DFT results

At the rev-vdW-DF2 level, ZrCl [R-3m] (remark: its phonons are doubtful) shows a highest phonon frequency, without LO-TO splitting of 317 cm-1, a zero-point energy of 0.035 eV/atom and a vibrational entropy at 298 K per mole of formula units of 61.3 J/(mol K).
At the rev-vdW-DF2 level, VCl₄ [P2₁/c] (remark: open d shells are described poorly without a U) shows a highest phonon frequency, without LO-TO splitting of 487 cm-1, a zero-point energy of 0.033 eV/atom and a vibrational entropy at 298 K per mole of formula units of 204.9 J/(mol K).
At the rev-vdW-DF2 level, NiF3 [R-3] (remark: open d shells are described poorly without a U) shows a highest phonon frequency, without LO-TO splitting of 566 cm-1, a zero-point energy of 0.058 eV/atom and a vibrational entropy at 298 K per mole of formula units of 80.7 J/(mol K).
According to rev-vdW-DF2, MnP-type NiSi [Pnma] has a highest phonon frequency, without LO-TO splitting of 397 cm-1, a zero-point energy of 0.047 eV/atom and a vibrational entropy at 298 K per mole of formula units of 47.3 J/(mol K).
At the rev-vdW-DF2 level, Ta2O5 [C2/m] (remark: has imaginary modes) shows a highest phonon frequency, without LO-TO splitting of 1046 cm-1, a zero-point energy of 0.066 eV/atom and a vibrational entropy at 298 K per mole of formula units of 151.1 J/(mol K).
At the rev-vdW-DF2 level, Nb5P3 [Pnma] shows a highest phonon frequency, without LO-TO splitting of 446 cm-1, a zero-point energy of 0.044 eV/atom and a vibrational entropy at 298 K per mole of formula units of 204.9 J/(mol K).
According to rev-vdW-DF2, CoI₂ [C2/m] (remark: open d shells are described poorly without a U) has a highest phonon frequency, without LO-TO splitting of 196 cm-1, a zero-point energy of 0.020 eV/atom and a vibrational entropy at 298 K per mole of formula units of 134.4 J/(mol K).
According to rev-vdW-DF2, Pd₂B [Pnnm] has a highest phonon frequency, without LO-TO splitting of 646 cm-1, a zero-point energy of 0.048 eV/atom and a vibrational entropy at 298 K per mole of formula units of 85.9 J/(mol K).